Calculated properties

crystal, space group, system, functional, remark, result, experimental value
YAlTe3, P21/m, -, LDA, doubtful, reciprocal of the direction-averaged inverse hole effective mass 0.460 m_0, -
orthorhombic CaCl2, Pnnm, -, HSE06, -, computed minimum direct band gap 6.957 eV, "band gap 10.5 eV (single crystal, XPS and quantum yield)"
Cu₂Sn₃, No. 164, -, PET-OMAD-S (machine-learned potential), -, E_f 0.07 eV atom⁻¹, -
Na3Ba2CaP2Bi, Amm2, -, PBEsol, -, E_f -0.76 eV atom⁻¹, -
Br₂HfS₂, No. 2, -, rVV10, -, reciprocal of the direction-averaged inverse hole effective mass 1.495 m_0; Voigt–Reuss–Hill shear modulus 13.62 GPa; Young's modulus E in the Hill approximation 34.56 GPa; Poisson's ratio ν_H in the Hill approximation 0.269, -
InN₂Ti₄Zn, No. 187, -3% uniaxial deformation along [11̄00], PBEsol, -, average volume per atom 13.2 Å³ per atom, -
S₅SeSr₆, No. 12, (001) in-plane biaxial strain of +2.25%, r2SCAN, -, "elastic strain energy 8.049 meV per atom; average in-plane normal stress (+ tensile, − compressive) 1.986 GPa", -
strontium aluminum niobate, No. 87, -, HSE06, doubtful: it includes the strain energy of another functional's geometry, E_f -3.15 eV atom⁻¹, -
ScTiMn4, F-43m, "-3% biaxial strain in the (111) plane, other dimensions held", PBEsol, -, net spin moment 0.20 μB per atom, -
InOScY₂, No. 123, -, LDA, -, average volume per atom 19.1 Å³ per atom, -
LaO₆Sr₂Ta, No. 12, -, optB88-vdW, -, reciprocal of the direction-averaged inverse hole effective mass 3.073 m_0, -
As₂SSc₃, No. 164, (0001) in-plane biaxial strain of +1.2%, r2SCAN, -, lattice constant a 3.861 Å; c-axis length 9.251 Å; ρ 4.404 g/cm³; mean nearest-neighbor separation 2.701 Å; minimum first-shell distance around S 2.707 Å; largest S–ligand distance in the first coordination shell 2.707 Å, -